Computed values

amorphous Si3N4 surface with 4.3 NH2 and 4.3 NH groups per nm², N atom (bonded to 2 C and Mo; 1.8 Å above the adsorbate-free surface's top heavy atom) of intact adsorbed Mo(NMe2)4, adsorbed at a surface density of 0.86 × 10¹⁴ per cm² by r2SCAN ΔSCF on r2SCAN+rVV10 geometries (remark: its lab check passed, but had no case like this; one small patch, and a learned potential made the glass; the surface is metastable, as it has a lower form; partly dissociated, with a bond stretched by over 18%; a bond of the surface opens) -> core-level N 1s binding energy (from the vacuum level of the adsorbate-free surface, calibrated to one measured line) 402.60 eV, core-level N 1s binding-energy shift (relative to the substrate's own line) 1.58 eV, initial-state part of the N 1s shift (relative to the substrate's own line) 1.72 eV, final-state (screening) part of the N 1s shift (relative to the substrate's own line) -0.14 eV